Calculations on Cd on the Mg site in Mg3Ir2CuIn3 intermetallic (P-62m) (on 1 of 9 sublattice sites) with PBEsol yield a substitution energy of 0.68 eV.
With HSE06, we obtain for Cu on the Mg site in MgV2O6 (magnesium metavanadate) (C2/c) (on 1 of 4 sublattice sites) (remark: doubtful: it includes the strain energy of another functional's geometry) a substitution energy of 4.88 eV.